Simulation summary

monoclinic bismuth diselenide (#12) by HSE06+SOC → Seebeck coefficient S of the undoped material at 300 K -283 uV/K, Seebeck coefficient S of the undoped material at 600 K -122 uV/K, Seebeck coefficient S of the undoped material at 900 K -74 uV/K
monoclinic IrBiAs (#14) by HSE06+SOC → thermoelectric power of the undoped crystal along its least conducting principal axis at 300 K 95 uV/K, thermoelectric power of the undoped crystal along its least conducting principal axis at 600 K 110 uV/K, thermoelectric power of the undoped crystal along its least conducting principal axis at 900 K 87 uV/K
monoclinic KCu3Se2 (#12) by HSE06+SOC → S (undoped, highest-σ direction, 600 K) 322 uV/K, S (undoped, highest-σ direction, 900 K) 244 uV/K, intrinsic Seebeck coefficient along the second most conductive axis at 600 K -888 uV/K, intrinsic Seebeck coefficient along the second most conductive axis at 900 K -629 uV/K, thermoelectric power of the undoped crystal along its least conducting principal axis at 600 K -758 uV/K, thermoelectric power of the undoped crystal along its least conducting principal axis at 900 K -470 uV/K
half-Heusler titanium cobalt antimonide (#216) by HSE06+SOC → Seebeck coefficient S of the undoped material at 900 K 78 uV/K